{"formula": "GaCl3 adsorbed on hydroxylated monoclinic ZrO2(-111), with 4.5 bridging OH per nm²", "case": "coverage 0.75 per nm², intact", "xc": "r2SCAN+rVV10", "remark": "a bond of the surface opens", "shortest Cl(adsorbate)-Zr(surface) bond length [angstrom]": 2.73, "shortest Ga(adsorbate)-O(surface) bond length [angstrom]": 1.89, "smallest H-acceptor separation among surface-donated O-H···Cl hydrogen bonds [angstrom]": 2.38, "largest change in d(Ga–Cl) from the free to the adsorbed molecule [angstrom]": 0.206}